Simulation summary

* PbCdSn2Te2Se2 (Pmmm): DFT-LDA (remark: doubtful: the cell and its end members may not have kept one structure) mixing energy relative to PbCdSn2Se4 and PbCdSn2Te4 in the Pmmm structure 44.15 meV per atom